Within r2SCAN, Pt on Si's site in β-Si3N4 (space group P63/m) (charge 0) is found to have a Bader charge of N (one atom 1.9 Å from the defect's centre) of -1.75 e, a Bader charge of N (mean over 2 atoms 2.0 Å from the defect's centre) of -1.88 e, a Bader charge of N (one atom 2.1 Å from the defect's centre) of -1.87 e, a Bader charge of N (one atom 2.5 Å from the defect's centre) of -2.16 e, a Bader charge of Si (one atom 2.7 Å from the defect's centre) of 3.08 e and a Bader charge of Si (mean over 2 atoms 2.9 Å from the defect's centre) of 3.08 e.